| crystal | system | theory | remark | Bader charge of Zn (ground state) [e] | Bader charge of Zn (with the core hole, counting its charge) [e] |
|---|---|---|---|---|---|
| wurtzite ZnO(10-10) fluorinated to 11.9 F/nm² | surface Zn atom (bonded to 2 F and 2 O, and to F of the adsorbate; 1.3 Å below the adsorbate-free surface's top heavy atom) beside reacted XeF2 (split into FXe (on O) and F (on Zn)), areal coverage of 0.75 per square nanometer | r²SCAN on r²SCAN+rVV10 geometries | the surface is metastable, as it has a lower form; other products may be lower | 1.42 | 2.01 |